Simulation summary

## chalcopyrite BeSiAs2 in I-42d
r²SCAN results
bulk modulus B: 84 GPa

## MnP-type iridium monosilicide in Pnma
r2SCAN+rVV10 results
bulk modulus B: 237 GPa

## CaNb₂O₄ in Cmm2
GGA-PBEsol results
bulk modulus B: 166 GPa

## SrTcO₃ in Pnma
r²SCAN results
bulk modulus B: 187 GPa

## La₃Sb₂Se₃ in P4/nmm
r²SCAN results
bulk modulus B: 58 GPa

## Y3PuGe3 in R3c
r²SCAN results
bulk modulus B: 67 GPa

## β-Cu₃Fe₄V₆O₂₄
r2SCAN+U results
bulk modulus B: 96 GPa

## La₄Si₄O₁₃ in Pc
r²SCAN results
bulk modulus B: 100 GPa

## In3SeS2 in Cmcm
r2SCAN+rVV10 results
bulk modulus B: 30 GPa

## Na5Ta12N20 in C2/m
r²SCAN results
bulk modulus B: 167 GPa

## ordered MgW₀.₅Mo₀.₅N₂ in Pm
r²SCAN results
bulk modulus B: 241 GPa

## Ga₂HfSe₂S₂ in P-3m1
r²SCAN results
bulk modulus B: 25 GPa